Simulation summary

When Sb4TeSe5 (space group Cm) is calculated with HSE06+D3(BJ) (remark: doubtful: it includes the strain energy of another functional's geometry), the energy relative to the composition-weighted average of Sb2Te3 and Sb2Se3 in their R-3m forms is -1.521 meV per atom. We ran GGA-PBEsol on Ba2TiSnS6 (space group P4mm) and found that its mean atomic volume is 24 Å³ per atom. We ran r²SCAN on HgIn2PbCl4 (space group C2/m) and found that its E_form is -1.0 eV per atom. We ran optB88-vdW on a (10-11) slab of RhPt2Al4 (space group R-3m) (10.8 Å film) and found that its workfunction is 4.3 eV.